r2SCAN gives manganese at the Σ3 (111)[11̄0] symmetric tilt grain boundary in fcc rhodium (substituting for Rh 2.2 Å from the boundary plane, one solute atom per 0.75 nm²) (remark: this method missed its lab check) a segregation energy from substitutional solution in bulk rhodium (negative when the solute is bound) of -0.07 eV.